compound	case	method	remark	result
breakup of surface-bound CH$_2$NC into an adsorbed CHNC fragment and one hydrogen adatom on the scandium/silicon-terminated (010) face of ScSi (c the shortest axis, b the longest)	-	optB88-vdW//rev-vdW-DF2	not checked against measurements; the program warned about an electronic state	reaction energy with each species adsorbed separately 0.26 eV
amorphous SiO2 with 4.1 OH per nm²	reaction O-[C3H9Si]* + Ru(acac)2(CO)2 → O-Ru(acac)(CO)2* + [C3H9Si]acac (Ru(acac)2(CO)2 = bis(acetylacetonato)dicarbonylruthenium) at a full inhibitor layer of (dimethylamino)trimethylsilane (bound by SiMe3(NMe2) + H* → SiC3H9* + C2H7N; 2.8 per nm²), less one molecule per cell,, 1.45 nm² cell	optB88-vdW//r2SCAN+rVV10	not checked against measurements; one patch of a glass that a learned potential made; the slab has a lower form	reaction energy from the separated reactants to the adsorbed products 1.31 eV; reaction energy from the separated reactants to the separated products 1.70 eV
the reaction Ti(N(CH3)2)Cp(NH)* → Ti(N(CH3)2)CpN* + H* on N/Ti-terminated TiN(100)	-	r2SCAN+rVV10//rev-vdW-DF2	this method puts whole depositions too far uphill	reaction energy with each species adsorbed separately 0.81 eV
bare Ru(0001) surface	reaction Pt(MeCp)Me3 → Pt(MeCp)Me2* + Me* (dissociative adsorption), 1.01 nm² cell	r2SCAN+rVV10	not checked against measurements; the path was followed in a higher electronic state	energy change on going from the separated reactants to the product -1.20 eV
phosphosilicate glass (PSG) with P:Si = 1:8 (Si$_{32}$P$_4$O$_{74}$ model)	reaction P-O + NH3 → P-NH2 + H-O of one molecule with one P-O bond, at one 1.57 Å bond picked as typical, with the attacked P bonded to 4 O, and the leaving O to 1 P and 1 Si at an angle of 134° to the bond	r2SCAN on r2SCAN+rVV10 geometries	the same calculation in r2SCAN+rVV10 missed its lab check on reaction energies; the glass is a bond-switching model; other bonds change too	reaction energy relative to the gas-phase molecule and the pristine glass (negative = exothermic) 0.47 eV
amorphous HfO$_2$ surface bearing 6.7 OH groups per nm²	reaction O-H* + Ru(PhEt)(Et-chd) → O-Ru(Et-chd)(PhEt·H)* (Ru(PhEt)(Et-chd) = (1-ethyl-1,4-cyclohexadiene)(ethylbenzene)ruthenium), 1.19 nm² cell	r2SCAN+rVV10	not checked against measurements; one patch of a glass that a learned potential made	reaction energy from the separated reactants to the adsorbed products, with the surface annealed -0.46 eV
F-transfer step from adsorbed BF$_3$ to the W(110) surface, BF$_3$* → BF$_2$* + F*	-	optB88-vdW//rev-vdW-DF2	not checked against measurements	reaction energy with each species adsorbed separately 0.12 eV
breakdown of Si(CH$_3$)$_3$ already adsorbed on copper (111) into Si(CH$_3$)$_2$* and CH$_3$*	-	optB88-vdW//rev-vdW-DF2	not checked against measurements	reaction energy with each species adsorbed separately 0.91 eV
I atom transfer from adsorbed SiI$_3$ to the Si-terminated TaSi$_2$(10-12) surface, leaving SiI$_2$*	-	optB88-vdW//rev-vdW-DF2	not checked against measurements; the surface itself rearranges	reaction energy with each species adsorbed separately -0.41 eV
adsorbed NH$_3$ + adsorbed F → adsorbed NH$_2$ + adsorbed HF on Si-terminated NbSi$_2$(10-12)	-	r2SCAN+rVV10//rev-vdW-DF2	not checked against measurements	reaction energy with each species adsorbed separately 0.75 eV
the reaction NiCp2* + H* → Ni(Cp)* + CpH* on Ni/Si-terminated NiSi(111)	-	r2SCAN+rVV10//rev-vdW-DF2	this method puts whole depositions too far uphill	reaction energy with each species adsorbed separately -2.48 eV
amorphous Si$_3$N$_4$ film surface with NH$_2$ and NH site densities of 4.3 and 4.3 nm⁻², respectively	reaction Mo(MeCp)(CO)2(NO) → Mo(MeCp)(CO)(NO)* + CO (Mo(MeCp)(CO)2(NO) = dicarbonyl(methylcyclopentadienyl)(nitrosyl)molybdenum) at a full inhibitor layer of acetylacetone (enol) (bound by Hacac + NH2* → C5H7O2* + NH3; 3.4 per nm²), less one molecule per cell,, 1.16 nm² cell	ωB97M-V//r2SCAN+rVV10	not checked against measurements; its edge-sharing tetrahedra may be unusually reactive; one patch of a glass that a learned potential made; the slab has a lower form	reaction energy from the separated reactants to the adsorbed products 0.56 eV; reaction energy from the separated reactants to the separated products 0.81 eV
elementary step TiHI3* → TiI3* + H* on the Al-terminated (110) surface of γ-TiAl	-	r2SCAN+rVV10//rev-vdW-DF2	this method puts whole depositions too far uphill; the slab's lower magnetic state isn't used	reaction energy with each species adsorbed separately -0.09 eV
organosilicate glass (SiCOH) with CH3/Si = 2/3 (Si$_{27}$C$_{18}$O$_{45}$H$_{54}$ model)	reaction Si-CH3 + H2O → Si-OH + CH4 of one molecule with one Si-CH3 bond, mean over 3 typical bonds	rev-vdW-DF2 on r2SCAN+rVV10 geometries	the same calculation in r2SCAN+rVV10 missed its lab check on reaction energies; the glass is a bond-switching model	net reaction energy (zero at infinitely separated molecule and glass, byproduct evolved as free gas, exothermic negative) -1.08 eV
Cl-transfer step from adsorbed SiCl$_4$ to the Rh(111) surface, SiCl$_4$* → SiCl$_3$* + Cl*	-	r2SCAN+rVV10//rev-vdW-DF2	not checked against measurements; the slab's lower magnetic state isn't used	reaction energy with each species adsorbed separately -2.08 eV
the reaction SiCl3OCH(CH2N(CH3)2)(CH3)* → SiCl2OCH(CH2N(CH3)2)(CH3)* + Cl* on Ni-terminated δ-Ni2Si(100) (axes b < a < c)	-	RPBE//rev-vdW-DF2	not checked against measurements	reaction energy with each species adsorbed separately -1.08 eV
the reaction AlH2(N(CH3)3)* → AlH2* + N(CH3)3* on Al-terminated RuAl(100)	-	optB88-vdW//rev-vdW-DF2	this method puts whole depositions too far uphill	reaction energy with each species adsorbed separately -0.21 eV
clean Ge(001)-(2×1) apart from the reaction site	reaction PH2* → PH* + H* (decomposition of an adsorbed fragment; the group's H moves to a surface Ge atom that is two bonds from its site, and its P atom bonds to a surface Ge atom that is two bonds from its site) at the two atoms of one dimer (Ge-PH2 and Ge-H), 2.56 nm² cell	rev-vdW-DF2//r2SCAN+rVV10	not checked against measurements; a bare dimer is flat rather than buckled in some state	ΔE$_{rxn}$ 0.72 eV; E$_{rxn}$ to the product, at the best site located 0.04 eV
Cl-transfer step from adsorbed MoOCl$_2$ to the Mo(111) surface, MoOCl$_2$* → MoOCl* + Cl*	-	r2SCAN+rVV10//rev-vdW-DF2	this method puts whole depositions too far uphill	reaction energy with each species adsorbed separately -0.17 eV
reaction Al(dmap)Cl2* → AlCl2* + dmap* on Al/Ni-terminated NiAl(110)	dmap: 1-dimethylamino-2-propoxide	rev-vdW-DF2	this method puts whole depositions too far uphill; an adsorbate has partly split	reaction energy with each species adsorbed separately 0.81 eV
elementary step Ir(C$_2$H$_5$)(CO)$_3$* → Ir(C$_2$H$_4$)(CO)$_3$* + H* at the Al/Ir-terminated (110) surface of IrAl	-	rev-vdW-DF2	this method puts whole depositions too far uphill	reaction energy with each species adsorbed separately -0.34 eV
organosilicate glass (SiCOH) with one methyl group to each Si (modelled as Si22C22O33H66)	reaction Si-CH3 + H2 → Si-H + CH4 of one molecule with one Si-CH3 bond, mean over 3 typical bonds	r2SCAN+rVV10	this method missed its lab check on reaction energies; the glass is a bond-switching model	net reaction energy (zero at infinitely separated molecule and glass, byproduct evolved as free gas, exothermic negative) -0.03 eV
surface step TaCl$_5$* + AlH$_2$* → TaCl$_4$* + AlH$_2$Cl* on the aluminum-terminated (110) face of Al$_3$Ta	-	RPBE//rev-vdW-DF2	this method puts whole depositions too far uphill; the program warned about an electronic state	reaction energy with each species adsorbed separately -1.51 eV
cyclo[CCCH$_2$CH$_2$CCHCH$_2$CH$_2$]_ads → cyclo[CCCH$_2$CH$_2$CCCH$_2$CH$_2$]_ads + H_ads at the iridium (211) surface	-	rev-vdW-DF2	not checked against measurements	reaction energy with each species adsorbed separately 0.10 eV